DFT results

crystal, functional, "shortest Be-N distance, centre to ligand [angstrom]", maximum Be-N distance between the central atom and its ligands [angstrom], central Be atomic charge from intrinsic atomic orbitals [e], Bader partial charge on the Be centre [e], intramolecular distance between the two central atoms [angstrom]
gaseous [Be(NH2)2]2, PBE0-D3(BJ), 1.528, 1.694, 1.56, 1.71, 2.248